Calculated properties

| compound | space group | case | method | remark | result | experiment |
|---|---|---|---|---|---|---|
| GaAlNAs | R3m | (11-20) surface, 7.1 Å film | PET-OMAD-S (machine-learned potential) | - | specific surface energy 0.3 J/m^2 | - |
| rhombohedral ordered Sc₀.₈Ga₀.₂N | R3̄m, No. 166 | - | DFT (PBE) | - | atomic volume 11 Å^3/atom | - |
| LuNbS6 | Pm | sheet, 1 layer | PBE+D3(BJ) | - | electron work function 5.9 eV | - |
| β-Si3N4 | P63/m | Al substituting for Si, 1 in 12 | DFT-LDA | doubtful: it includes the strain energy of another functional's geometry | substitution energy 1.4 eV | - |
| tetragonal ZrTaC₂ (zirconium tantalum carbide) | P4/mmm, No. 123 | Ta_Zr⁰ defect, 32-atom cell | DFT (PBEsol) | - | N(E) within ~0.4 eV of EF 0.267 states/eV per atom | - |
| monoclinic Li₄H₈O₄Br₃Cl | Pm, No. 6 | - | PBE+D2 | doubtful: it includes the strain energy of another functional's geometry | energy relative to the composition-weighted average of LiH₂OCl and LiH₂OBr in their Cmcm forms 2.063 meV atom⁻¹ | - |
| (101̄0) hcp scandium surface | P6₃/mmc, No. 194 | 11.5 Å film | DFT (PBE) | - | mean nearest-neighbour (NN) spacing 3.154 Å; height difference between the highest and lowest nuclei in the film 9.428 Å; minimum interatomic distance 3.105 Å | - |
| rhombohedral copper aluminum telluride | R3̄m, No. 166 | - | DFT (PBE) | - | calculated band-gap energy 0.0 eV | CuAlTe2 (I-42d): band gap 2.06 eV |
| CdHgSeTe | R3m | - | DFT (PBEsol) | doubtful | shear modulus (VRH average) 12.86 GPa; VRH-averaged elastic modulus E 35.25 GPa; single-crystal elastic constant C11 65.39 GPa; single-crystal elastic constant C12 37.93 GPa; single-crystal elastic constant C13 31.87 GPa; single-crystal elastic constant C33 74.49 GPa | - |
| triclinic ordered Sc₀.₃₇₅In₀.₁₂₅Ga₀.₅N | P1, No. 1 | - | DFT (PBEsol) | - | energy relative to the composition-weighted average of InGaN₂ and ScGaN₂ in their Cm forms 11.70 meV atom⁻¹ | - |
| Pa2SO3 | Pn-3m | - | DFT-LDA | doubtful: it includes the strain energy of another functional's geometry | enthalpy of formation -3.0 eV per atom | - |
| orthorhombic PbZr₂SnO₈ (lead zirconium tin oxide) | Cmm2, No. 35 | - | TPSS | doubtful: it includes the strain energy of another functional's geometry | energy relative to the composition-weighted average of PbSn₃O₈ and PbZr₃O₈ in their Cmmm forms 20.58 meV atom⁻¹ | - |
| (001) monoclinic zirconium dioxide surface | - | 5.2 Å film | DFT (PBE) | - | E_vac − E_VBM 7.2 eV | - |
| rock-salt ZrN | Fm-3m | (001) surface, 20.5 Å film | DFT-LDA | doubtful: it includes the strain energy of another functional's geometry | specific surface energy 1.8 J/m^2 | - |
| tetragonal trisodium vanadate | I4̄2m, No. 121 | - | r2SCANh | - | calculated widest band gap in the vicinity of the Fermi level 5.236 eV; calculated energy gap between occupied and unoccupied states 5.236 eV | - |
| intermetallic Rb₃Bi | - | film with its surfaces parallel to the (0001) planes, about 12 Å thick | WC | doubtful: the gap is so narrow that the bands may be crossed or inverted | calculated band-gap energy 0.1 eV | - |
| orthorhombic silicon diselenide | Ibam, No. 72 | Se_Si⁰ defect, 36-atom cell, Se-rich | BLYP+D3(BJ) | doubtful: it includes the strain energy of another functional's geometry | defect formation energy 1.9 eV | - |
| tetragonal intermetallic WNi | P4/mmm, No. 123 | - | MACE-MPA-0 (machine-learned potential) | - | enthalpy of formation 0.1 eV per atom | - |
| CrCo2Si | Fm-3m | (110) surface, 3.9 Å film | optB88-vdW | - | N(E) within ~0.2 eV of EF 1.183 states/eV per atom; spin polarization P close to the Fermi level 45.15 %; maximum atom-resolved spin moment 2.373 Bohr magnetons | - |
| monoclinic Zr₅Al₂C₃ (zirconium aluminum carbide) | C2/m, No. 12 | - | DFT (PBEsol) | - | N(E) within ~0.4 eV of EF 0.360 states/eV per atom | - |
| Pd6Ge2Si | P-62m | - | DFT (PBE) | - | atomic volume 15 Å^3/atom | - |
| hexagonal TaMoN₂ (tantalum molybdenum nitride) | P6₃/mmc, No. 194 | O_N defect, 6.25% O | DFT (PBE) | doubtful: the cells may differ in a second way, such as a distortion that only some of them made, so their differences needn't come from the stated change | N(E) within ~0.4 eV of EF 0.268 states/eV per atom | - |
| rhombohedral SnCSi₆ | R3m, No. 160 | - | r2SCAN+rVV10 | doubtful: it includes the strain energy of another functional's geometry | enthalpy of formation 0.3 eV per atom | - |
| PbZnTe2 | P63mc | - | PET-OMat-S+D3(BJ) (machine-learned potential) | - | enthalpy of formation -0.2 eV per atom | - |